Crystal & Space group & Functional & Strongest infrared line [cm-1] & Strongest infrared line's intensity [km/mol] & Total infrared intensity [km/mol] & Highest polar longitudinal frequency [cm-1] \\
\hline
CsBa$_2$Cr$_2$F$_{11}$ & I4/mmm & r2SCAN+U and HSE06 & 529 & 1656 & 3757 & 648 \\
BaSr(CO$_3$)$_2$ & C2/c & r2SCAN meta-GGA & 1399 & 2856 & 6793 & 1548 \\
MgBeO$_2$ & Pna2$_1$ & r2SCAN meta-GGA & 719 & 446 & 2797 & 957 \\
AgGa$_5$Se$_4$S$_4$ & P-42m & r2SCAN meta-GGA & 262 & 1323 & 3644 & 369 \\